DFT results

compound & case & functional & remark & net s spin on the atom (in its PAW sphere) [electrons] & net p spin on the atom (in its PAW sphere) [electrons] \\
\hline
amorphous InGaZnO$_{4}$ with a low mass density of 4.75 g cm⁻³ & O atom (neighbours Zn at 1.98 Å (which has 4 O), In at 2.05 Å (5 O), In at 2.05 Å (2 O); 3.23 Å from the defect) at an O vacancy holding one H (charge 0; as H on metal; the missing O was bonded to 2 In and 1 Ga; nearest metals Ga at 1.8 Å, In at 2.0 Å, In at 3.0 Å, Zn at 3.1 Å and In at 3.8 Å) & DFT (r2SCAN) & a learned potential made the glass; this form is never the stable one in HSE06 & 0.006 & 0.101 \\